## monoclinic bismuth monophosphide in #12
r²SCAN+rVV10 results
volume-normalised absorption cross-section of a small spherical particle in water over 400–700 nm: 15 μm²/μm³
volume-normalised absorption cross-section of a small spherical particle in water over 700–1350 nm: 3.4 μm²/μm³

## orthorhombic CaYNi$_{2}$ in #38
r²SCAN results
volume-normalised absorption cross-section of a small spherical particle in water over 400–700 nm: 18 μm²/μm³
volume-normalised absorption cross-section of a small spherical particle in water over 700–1350 nm: 5.8 μm²/μm³

## hexagonal LaRh$_{6}$Sn$_{3}$Si in #187
r²SCAN results
volume-normalised absorption cross-section of a small spherical particle in water over 400–700 nm: 15 μm²/μm³
volume-normalised absorption cross-section of a small spherical particle in water over 700–1350 nm: 4.5 μm²/μm³

## Y4AgInO in Cmcm
r²SCAN results
volume-normalised absorption cross-section of a small spherical particle in water over 400–700 nm: 23 μm²/μm³
volume-normalised absorption cross-section of a small spherical particle in water over 700–1350 nm: 4.8 μm²/μm³

## tetragonal YbAu$_{2}$ in #139
r²SCAN results
volume-normalised absorption cross-section of a small spherical particle in water over 400–700 nm: 23 μm²/μm³
volume-normalised absorption cross-section of a small spherical particle in water over 700–1350 nm: 6.4 μm²/μm³

## Zr3InCN in P-3m1
r²SCAN results
volume-normalised absorption cross-section of a small spherical particle in water over 400–700 nm: 16 μm²/μm³
volume-normalised absorption cross-section of a small spherical particle in water over 700–1350 nm: 5.0 μm²/μm³

## monoclinic SrPd$_{3}$P in #8
r²SCAN results
volume-normalised absorption cross-section of a small spherical particle in water over 400–700 nm: 18 μm²/μm³
volume-normalised absorption cross-section of a small spherical particle in water over 700–1350 nm: 6.7 μm²/μm³

## monoclinic La$_{2}$Ag$_{2}$Al$_{3}$ in #12
r²SCAN results
volume-normalised absorption cross-section of a small spherical particle in water over 400–700 nm: 18 μm²/μm³
volume-normalised absorption cross-section of a small spherical particle in water over 700–1350 nm: 5.0 μm²/μm³